First-principles data

Crystal	Symmetry	Case	Method	Remark	Result
SrAg4Sb2	R-3m	r2SCAN structure	r2SCAN	-	product of bulk resistivity and electron mean free path for current along a, with constant mean free path 61.4 ×10⁻¹⁶ Ω m²; resistivity–mean free path product for transport along c, constant-λ approximation 75.5 ×10⁻¹⁶ Ω m²; ratio λ/⟨σ⟩ of mean free path to direction-averaged conductivity (constant λ) 65.5 ×10⁻¹⁶ Ω m²
PdSn₄	Ccce	after r2SCAN structural relaxation, unit cell with c < a < b	LAK	-	product of bulk resistivity and electron mean free path for current along a, with constant mean free path 19.2 ×10⁻¹⁶ Ω m²; b-axis ρ₀λ figure of merit in the constant-mean-free-path approximation 22.9 ×10⁻¹⁶ Ω m²; resistivity–mean free path product for transport along c, constant-λ approximation 19.9 ×10⁻¹⁶ Ω m²; ratio λ/⟨σ⟩ of mean free path to direction-averaged conductivity (constant λ) 20.5 ×10⁻¹⁶ Ω m²
YCuAs2	P4/nmm	r2SCAN structure	r2SCAN	-	product of bulk resistivity and electron mean free path for current along a, with constant mean free path 14.0 ×10⁻¹⁶ Ω m²; resistivity–mean free path product for transport along c, constant-λ approximation 314 ×10⁻¹⁶ Ω m²; ratio λ/⟨σ⟩ of mean free path to direction-averaged conductivity (constant λ) 20.5 ×10⁻¹⁶ Ω m²
Ag₅Pb₂O₆	P-31m	cell and coordinates from the r²SCAN meta-GGA	HSE06	-	product of bulk resistivity and electron mean free path for current along a, with constant mean free path 41.7 ×10⁻¹⁶ Ω m²; resistivity–mean free path product for transport along c, constant-λ approximation 83.0 ×10⁻¹⁶ Ω m²; ratio λ/⟨σ⟩ of mean free path to direction-averaged conductivity (constant λ) 50.0 ×10⁻¹⁶ Ω m²
SrCu₂Sb₂	P4/nmm	cell and coordinates from the r²SCAN meta-GGA	HSE06	-	product of bulk resistivity and electron mean free path for current along a, with constant mean free path 14.6 ×10⁻¹⁶ Ω m²; resistivity–mean free path product for transport along c, constant-λ approximation 56.9 ×10⁻¹⁶ Ω m²; ratio λ/⟨σ⟩ of mean free path to direction-averaged conductivity (constant λ) 19.4 ×10⁻¹⁶ Ω m²
Li13Sn5	P-3m1	r2SCAN structure	r2SCAN	-	product of bulk resistivity and electron mean free path for current along a, with constant mean free path 21.0 ×10⁻¹⁶ Ω m²; resistivity–mean free path product for transport along c, constant-λ approximation 45.0 ×10⁻¹⁶ Ω m²; ratio λ/⟨σ⟩ of mean free path to direction-averaged conductivity (constant λ) 25.5 ×10⁻¹⁶ Ω m²
CsCl-type MgPd	-	cell and coordinates from the r²SCAN meta-GGA	PBEsol	the lattice has imaginary phonons at 295 K in one or more functionals	ρλ at constant λ 8.04 ×10⁻¹⁶ Ω m²
Ba₅Pb₃	I4/mcm	cell and coordinates from the r²SCAN meta-GGA	HSE06	the structure isn't fully relaxed; its Fermi surface is small, so slight doping could change this greatly	product of bulk resistivity and electron mean free path for current along a, with constant mean free path 179 ×10⁻¹⁶ Ω m²; resistivity–mean free path product for transport along c, constant-λ approximation 384 ×10⁻¹⁶ Ω m²; ratio λ/⟨σ⟩ of mean free path to direction-averaged conductivity (constant λ) 217 ×10⁻¹⁶ Ω m²
Y₂AlGe₃	Pnma	r2SCAN-relaxed structure, b < a < c	r2SCAN	-	product of bulk resistivity and electron mean free path for current along a, with constant mean free path 15.6 ×10⁻¹⁶ Ω m²; b-axis ρ₀λ figure of merit in the constant-mean-free-path approximation 43.1 ×10⁻¹⁶ Ω m²; resistivity–mean free path product for transport along c, constant-λ approximation 54.5 ×10⁻¹⁶ Ω m²; ratio λ/⟨σ⟩ of mean free path to direction-averaged conductivity (constant λ) 28.4 ×10⁻¹⁶ Ω m²
ZrOsGe	P-62m	r2SCAN structure	HSE06	-	product of bulk resistivity and electron mean free path for current along a, with constant mean free path 38.4 ×10⁻¹⁶ Ω m²; resistivity–mean free path product for transport along c, constant-λ approximation 7.56 ×10⁻¹⁶ Ω m²; ratio λ/⟨σ⟩ of mean free path to direction-averaged conductivity (constant λ) 16.3 ×10⁻¹⁶ Ω m²
LaNiSb	P6₃/mmc	cell and coordinates from the r²SCAN meta-GGA	r2SCAN	-	product of bulk resistivity and electron mean free path for current along a, with constant mean free path 31.8 ×10⁻¹⁶ Ω m²; resistivity–mean free path product for transport along c, constant-λ approximation 78.4 ×10⁻¹⁶ Ω m²; ratio λ/⟨σ⟩ of mean free path to direction-averaged conductivity (constant λ) 39.6 ×10⁻¹⁶ Ω m²
Bi2Te3-type In2Te3	R-3m	r2SCAN structure	PBEsol	without dispersion, so weakly bound layers or chains may lie too far apart	product of bulk resistivity and electron mean free path for current along a, with constant mean free path 65.5 ×10⁻¹⁶ Ω m²; resistivity–mean free path product for transport along c, constant-λ approximation 30.4 ×10⁻¹⁶ Ω m²; ratio λ/⟨σ⟩ of mean free path to direction-averaged conductivity (constant λ) 47.3 ×10⁻¹⁶ Ω m²
dhcp La	-	cell and coordinates from the r²SCAN meta-GGA	r2SCAN	the structure isn't fully relaxed; the lattice has imaginary phonons at 295 K in one or more functionals	product of bulk resistivity and electron mean free path for current along a, with constant mean free path 13.2 ×10⁻¹⁶ Ω m²; resistivity–mean free path product for transport along c, constant-λ approximation 11.3 ×10⁻¹⁶ Ω m²; ratio λ/⟨σ⟩ of mean free path to direction-averaged conductivity (constant λ) 12.5 ×10⁻¹⁶ Ω m²
LuZn₃	Pnma	r2SCAN-relaxed structure, b < a < c	LAK	-	product of bulk resistivity and electron mean free path for current along a, with constant mean free path 14.8 ×10⁻¹⁶ Ω m²; b-axis ρ₀λ figure of merit in the constant-mean-free-path approximation 12.9 ×10⁻¹⁶ Ω m²; resistivity–mean free path product for transport along c, constant-λ approximation 25.0 ×10⁻¹⁶ Ω m²; ratio λ/⟨σ⟩ of mean free path to direction-averaged conductivity (constant λ) 16.2 ×10⁻¹⁶ Ω m²
Li₅Ni₃N₃	P-62m	-	r2SCAN + SOC	not checked against measurements	product of bulk resistivity and electron mean free path for current along a, with constant mean free path 224 ×10⁻¹⁶ Ω m²; resistivity–mean free path product for transport along c, constant-λ approximation 3.97 ×10⁻¹⁶ Ω m²; (ρ₀λ)_avg, average over transport directions, constant mean free path 11.5 ×10⁻¹⁶ Ω m²
LiIr	P-6m2	cell and coordinates from the r²SCAN meta-GGA	r2SCAN + SOC	-	product of bulk resistivity and electron mean free path for current along a, with constant mean free path 6.77 ×10⁻¹⁶ Ω m²; resistivity–mean free path product for transport along c, constant-λ approximation 381 ×10⁻¹⁶ Ω m²; ratio λ/⟨σ⟩ of mean free path to direction-averaged conductivity (constant λ) 10.1 ×10⁻¹⁶ Ω m²
AlB₂	P6/mmm	-	RPBE	not checked against measurements	product of bulk resistivity and electron mean free path for current along a, with constant mean free path 10.9 ×10⁻¹⁶ Ω m²; resistivity–mean free path product for transport along c, constant-λ approximation 6.71 ×10⁻¹⁶ Ω m²; (ρ₀λ)_avg, average over transport directions, constant mean free path 9.00 ×10⁻¹⁶ Ω m²
distorted 1T-NbTe₂	-	crystal structure from r²SCAN, cell edges b, c, a in order of increasing length	PBEsol	without dispersion, so weakly bound layers or chains may lie too far apart	ratio λ/⟨σ⟩ of mean free path to direction-averaged conductivity (constant λ) 41.9 ×10⁻¹⁶ Ω m²
orthorhombic WB	-	-	TASK	not checked against measurements	product of bulk resistivity and electron mean free path for current along a, with constant mean free path 9.22 ×10⁻¹⁶ Ω m²; b-axis ρ₀λ figure of merit in the constant-mean-free-path approximation 7.77 ×10⁻¹⁶ Ω m²; resistivity–mean free path product for transport along c, constant-λ approximation 5.67 ×10⁻¹⁶ Ω m²; (ρ₀λ)_avg, average over transport directions, constant mean free path 7.26 ×10⁻¹⁶ Ω m²
β-NbPd₃	-	after r2SCAN structural relaxation, unit cell with c < a < b	HSE06	-	product of bulk resistivity and electron mean free path for current along a, with constant mean free path 10.3 ×10⁻¹⁶ Ω m²; b-axis ρ₀λ figure of merit in the constant-mean-free-path approximation 60.5 ×10⁻¹⁶ Ω m²; resistivity–mean free path product for transport along c, constant-λ approximation 33.9 ×10⁻¹⁶ Ω m²; ratio λ/⟨σ⟩ of mean free path to direction-averaged conductivity (constant λ) 20.9 ×10⁻¹⁶ Ω m²
D019 LaAl₃	-	cell and coordinates from the r²SCAN meta-GGA	LAK	-	product of bulk resistivity and electron mean free path for current along a, with constant mean free path 37.2 ×10⁻¹⁶ Ω m²; resistivity–mean free path product for transport along c, constant-λ approximation 13.0 ×10⁻¹⁶ Ω m²; ratio λ/⟨σ⟩ of mean free path to direction-averaged conductivity (constant λ) 22.9 ×10⁻¹⁶ Ω m²
La₃RuI₃	P2₁/m	r2SCAN-relaxed structure, b < a < c	r2SCAN	without dispersion, so weakly bound layers or chains may lie too far apart; its Fermi surface is small, so slight doping could change this greatly; it has a gap, or nearly one, in some functional, so may be no metal	ratio λ/⟨σ⟩ of mean free path to direction-averaged conductivity (constant λ) 222 ×10⁻¹⁶ Ω m²
CaIrIn₄	Pmma	crystal structure from r²SCAN, cell edges b, c, a in order of increasing length	r2SCAN + SOC	-	product of bulk resistivity and electron mean free path for current along a, with constant mean free path 47.5 ×10⁻¹⁶ Ω m²; b-axis ρ₀λ figure of merit in the constant-mean-free-path approximation 20.8 ×10⁻¹⁶ Ω m²; resistivity–mean free path product for transport along c, constant-λ approximation 38.9 ×10⁻¹⁶ Ω m²; ratio λ/⟨σ⟩ of mean free path to direction-averaged conductivity (constant λ) 31.7 ×10⁻¹⁶ Ω m²
LiPdIn2	Fm-3m	-	RPBE	not checked against measurements	ρλ at constant λ 11.7 ×10⁻¹⁶ Ω m²
Re₃P₄	C2/m	crystal structure from r²SCAN, cell edges b, c, a in order of increasing length	PBEsol	-	ratio λ/⟨σ⟩ of mean free path to direction-averaged conductivity (constant λ) 18.6 ×10⁻¹⁶ Ω m²
B11 ZrAg	P4/nmm	cell and coordinates from the r²SCAN meta-GGA	HSE06	-	product of bulk resistivity and electron mean free path for current along a, with constant mean free path 12.5 ×10⁻¹⁶ Ω m²; resistivity–mean free path product for transport along c, constant-λ approximation 18.2 ×10⁻¹⁶ Ω m²; ratio λ/⟨σ⟩ of mean free path to direction-averaged conductivity (constant λ) 13.9 ×10⁻¹⁶ Ω m²
Ta₃Al₂C	P4₁32	cell and coordinates from the r²SCAN meta-GGA	LAK	-	ρλ at constant λ 33.2 ×10⁻¹⁶ Ω m²
Ni3Ti-type TiPd₃	-	cell and coordinates from the r²SCAN meta-GGA	r2SCAN	-	product of bulk resistivity and electron mean free path for current along a, with constant mean free path 45.4 ×10⁻¹⁶ Ω m²; resistivity–mean free path product for transport along c, constant-λ approximation 27.7 ×10⁻¹⁶ Ω m²; ratio λ/⟨σ⟩ of mean free path to direction-averaged conductivity (constant λ) 37.5 ×10⁻¹⁶ Ω m²
SrCa₂In₂Ge	Cmcm	crystal structure from r²SCAN, cell edges a, b, c in order of increasing length	r2SCAN + SOC	-	product of bulk resistivity and electron mean free path for current along a, with constant mean free path 14.4 ×10⁻¹⁶ Ω m²; b-axis ρ₀λ figure of merit in the constant-mean-free-path approximation 100 ×10⁻¹⁶ Ω m²; resistivity–mean free path product for transport along c, constant-λ approximation 118 ×10⁻¹⁶ Ω m²; ratio λ/⟨σ⟩ of mean free path to direction-averaged conductivity (constant λ) 34.2 ×10⁻¹⁶ Ω m²
ThCr2Si2-type YIr₂Si₂	-	-	r2SCAN + SOC	not checked against measurements	product of bulk resistivity and electron mean free path for current along a, with constant mean free path 21.5 ×10⁻¹⁶ Ω m²; resistivity–mean free path product for transport along c, constant-λ approximation 12.2 ×10⁻¹⁶ Ω m²; (ρ₀λ)_avg, average over transport directions, constant mean free path 17.2 ×10⁻¹⁶ Ω m²
RbAu₄In₂	I4/mcm	cell and coordinates from the r²SCAN meta-GGA	HSE06	-	product of bulk resistivity and electron mean free path for current along a, with constant mean free path 29.0 ×10⁻¹⁶ Ω m²; resistivity–mean free path product for transport along c, constant-λ approximation 12.3 ×10⁻¹⁶ Ω m²; ratio λ/⟨σ⟩ of mean free path to direction-averaged conductivity (constant λ) 20.0 ×10⁻¹⁶ Ω m²
NiCuSb₂	P-3m1	cell and coordinates from the r²SCAN meta-GGA	r2SCAN + SOC	-	product of bulk resistivity and electron mean free path for current along a, with constant mean free path 10.5 ×10⁻¹⁶ Ω m²; resistivity–mean free path product for transport along c, constant-λ approximation 16.1 ×10⁻¹⁶ Ω m²; ratio λ/⟨σ⟩ of mean free path to direction-averaged conductivity (constant λ) 11.9 ×10⁻¹⁶ Ω m²